Calculated properties

crystal  space group  case  method  largest Zr–ligand distance in the first coordination shell [angstrom]  ⟨ε_⊥⟩ [%]
monoclinic zirconium triselenide  P21/m  +0.8% uniaxial strain parallel to [001]  HSE06+D3  2.870  -0.102